First-principles data

## rubidium thallium iodide (RbTlI2) (No. 160), Cd incorporated on the Tl sublattice, 1 in 7
PBEsol results
substitution energy: 1.4 eV

## NaInGe2O6 (C2/c), N substituting for O (2-fold site), 1 in 24
LDA results
remark: doubtful: it includes the strain energy of another functional's geometry
substitution energy: 4.6 eV

## scandium gallium nitride (Sc3GaN4) (No. 12), Ge incorporated on the Ga sublattice, 1 in 4
GAM results
substitution energy: 1.4 eV

## chalcopyrite CuGaTe2, Ge incorporated on the Ga sublattice, 1 in 8
PET-MAD-S 1.6+D3(BJ) (machine-learned potential) results
substitution energy: 1.3 eV

## molybdenum nickel silicide (MoNi2Si3) (No. 160), Re incorporated on the Mo sublattice, 1 in 4
r²SCAN results
substitution energy: 0.6 eV

## strontium bismuth oxide (SrBi2O4) (No. 12), Br incorporated on the O sublattice (site 3 of 4), 1 in 16
rVV10 results
substitution energy: 2.1 eV

## MgCd2ZnTe4 (P1), In substituting for Mg, 1 in 4
PBEsol results
substitution energy: 1.8 eV

## yttrium manganese selenide (Y2MnSe4) (No. 141), Fe incorporated on the Mn sublattice, 1 in 4
mBEEF results
remark: doubtful: it includes the strain energy of another functional's geometry
substitution energy: 1.4 eV

## Au-Cu compound Au3Cu (No. 59), Ag incorporated on the Au sublattice (site 2 of 2), 1 in 24
r²SCAN results
substitution energy: 0.0 eV

## tantalum iron arsenide (TaFeAs) (No. 62), Sc incorporated on the Ta sublattice, 1 in 8
r²SCAN+SOC results
remark: doubtful: it includes the strain energy of another functional's geometry
substitution energy: -1.5 eV

## Zr2TiGeO8 (No. 82), Ga incorporated on the Ge sublattice, 1 in 4
PET-OMat-S (machine-learned potential) results
substitution energy: 0.8 eV

## barium lanthanum zinc sulfide (BaLa2ZnS5) (No. 140), Ca incorporated on the La sublattice, 1 in 8
HSE06 results
substitution energy: 2.9 eV

## cadmium mercury telluride (Cd3Hg2Te5) (No. 8), S incorporated on the Te sublattice (next to 4 Cd), 1 in 15
PBEsol results
substitution energy: -0.3 eV

## cadmium zinc oxide (Cd2Zn3O5) (No. 166), Hg incorporated on the Cd sublattice, 1 in 8
PBEsol results
substitution energy: 1.8 eV

## indium gallium telluride (InGaTe2), Pb incorporated on the In sublattice in a sheet, 1 in 9
r²SCAN results
substitution energy: 1.2 eV

## InSb-IV (Cmcm), Se substituting for In (site 1 of 2), 1 in 12
PET-OMat-S (machine-learned potential) results
substitution energy: -0.2 eV

## SnSiGe2 (P3m1), Bi substituting for Ge (site 2 of 8), 1 in 24
MACE-MPA-0 (machine-learned potential) results
substitution energy: 0.8 eV

## Y-Rh-Sn compound YRh2Sn (No. 139), Al incorporated on the Sn sublattice, 1 in 8
HSE06 results
remark: doubtful: it includes the strain energy of another functional's geometry
substitution energy: -0.2 eV

## cesium beryllium bromide (CsBeBr3) (No. 160), Cl incorporated on the Br sublattice, 1 in 27
r²SCAN results
substitution energy: -0.5 eV

## CaNi4Sn2 (I4/mcm), Fe substituting for Ni, 1 in 16
PET-OMat-S (machine-learned potential) results
substitution energy: 0.7 eV

## In2AlNP2 (No. 1), S incorporated on the N sublattice (next to 4 In), 1 in 4
OFR2 results
remark: doubtful: it includes the strain energy of another functional's geometry
substitution energy: -1.3 eV

## Ti2MoPd (P4/mmm), W substituting for Mo, 1 in 8
SevenNet-0 (machine-learned potential) results
substitution energy: 0.3 eV

## magnesium sulfide (MgS) (No. 59), Bi incorporated on the Mg sublattice (site 2 of 2), 1 in 24
PET-OMat-S (machine-learned potential) results
substitution energy: 3.5 eV

## AuCu2Zn (I4/mmm), Ga substituting for Au, 1 in 8
HSE06 results
substitution energy: 0.1 eV

## CaB2N3H13 (No. 14), C incorporated on the N sublattice (site 3 of 3), 1 in 12
rMS-RPBEl results
remark: doubtful: it includes the strain energy of another functional's geometry
substitution energy: 2.4 eV

## D019 Ti3Sn (No. 194), Cu incorporated on the Sn sublattice, 1 in 6
MS-B86bl results
remark: doubtful: it includes the strain energy of another functional's geometry
substitution energy: 1.6 eV

## V3Cr2 (I4/mmm), Cu substituting for Cr, 1 in 10
PBEsol results
substitution energy: 0.4 eV

## ZnS (Cm), Se substituting for Zn (site 2 of 5), 1 in 15
SevenNet-0 (machine-learned potential) results
substitution energy: 3.0 eV

## titanium cobalt germanide (TiCoGe) (No. 157), Pd incorporated on the Ge sublattice (next to 3 Co and 6 Ti), 1 in 9
PBEsol results
remark: doubtful: it relaxed to a cell whose proportions differ from the given one's by over 8%
substitution energy: 1.8 eV

## Co-Pt compound CoPt3 (No. 221), Cr incorporated on the Co sublattice, 1 in 8
MACE-MPA-0 (machine-learned potential) results
substitution energy: -0.8 eV

## Zr3CuAl3Ge2 (P-62m), Ga substituting for Ge, 1 in 6
PET-OMAD-S (machine-learned potential) results
substitution energy: 0.1 eV

## Ba2Pt5Si (I4mm), Pb substituting for Si, 1 in 4
rev-vdW-DF2 results
remark: doubtful: it includes the strain energy of another functional's geometry
substitution energy: 2.0 eV